tetragonal GeS2 in No. 137; HSE06+D3; calculated band gap 2.35 eV; vs expt.: GeS2 (amorphous): optical gap = 3.07 eV
orthorhombic Mg4Te3S in No. 25, Ne_i; r²SCAN+rVV10; binding energy of one added Ne atom -0.54 eV; volume that one added Ne atom takes up 8.3 Å³; change of the cell's net moment with one Ne atom added 0.00 μB
tetragonal PbS2 in No. 140; r2SCAN; volume 23.9 Å³/atom
rock-salt HfN in Fm-3m; r2SCAN; work function of the lowest termination of the easiest face where N is richest 2.11 eV
orthorhombic Nb2Cu2Ga3 in No. 63; r2SCAN; net moment 0.00 μB/atom
orthorhombic Ag3P2O7 in No. 74, (010) face; r2SCAN; surface energy 0.50 J/m2
orthorhombic TiMoTc in No. 63, (010) face; r²SCAN+rVV10; surface energy 3.18 J/m2
L21 Cu2ZrAl, (331) face; r2SCAN; surface energy 1.92 J/m2
tetragonal Be7Cd8ZnSi16As32 in No. 82; r²SCANh; energy of formation -0.23 eV/atom
cubic Si(CN2)2 in No. 224, Ca_i; r²SCAN, against HSE06's band edges; defect's donor level, below the conduction-band bottom 2.35 eV; defect's acceptor level, above the valence-band top 4.36 eV; defect's deepest level, from the nearer band edge 2.77 eV
orthorhombic Cu3PS4 in No. 31; r2SCAN; mean electron mass 0.78 m_e
trigonal Li2ZnSe2 in No. 156; HSE06; calculated band gap 2.49 eV
tetragonal ZrNi4Ge2 in No. 136; r2SCAN; density 8.49 g/cm³; energy above competing phases 31 meV/atom; cohesive energy 5.05 eV/atom; states at Fermi level 0.74 per eV per atom
tetragonal LaMnFeGe2 in No. 119; r2SCAN; energy of formation -0.53 eV/atom
Zr3WN6 in R3; r2SCAN; energy of formation -1.39 eV/atom
Cd24Zn7CrO32 in Cm; r2SCAN; density 6.40 g/cm³; energy above competing phases 74 meV/atom; cohesive energy 3.34 eV/atom; states at Fermi level 0.05 per eV per atom